formula	case	method	remark	result
m-HfO2 (-111) slab in vacuum (P21/c, 6 cation layers)	clean surfaces, 1 Mg substituting for Hf and 1 O vacancy per 44 Å² cell, dopants in the subsurface (second) cation layer	PBEsol on r²SCAN+rVV10 geometries	not checked against measurements	solution energy (taking up rock-salt MgO and giving off monoclinic HfO2) 1.682 eV per Mg; change in vacuum-level offset upon doping (face nearer the dopants minus far face) 0.16 eV
a free-standing (10-10) film of 8 cation layers cut from α (corundum, R-3c) Al2O3	indexed on a 4.8 × 4.8 × 13.0 Å cell, 2×1 cell, bare, doped with 2 Mg for Al and 1 O vacancy per 123 Å² cell, dopants in the second cation layer	LDA on r²SCAN+rVV10 geometries	not checked against measurements; includes a move of the O vacancy to the surface	solution energy (taking up rock-salt MgO and giving off corundum) 0.360 eV per Mg; change in vacuum-level offset upon doping (face nearer the dopants minus far face) 0.10 eV